Compound & Symmetry & Theory & Enthalpy of formation [eV/atom] \\
\hline
Tl2HgS2 & C2/m & r²SCAN & -0.32 \\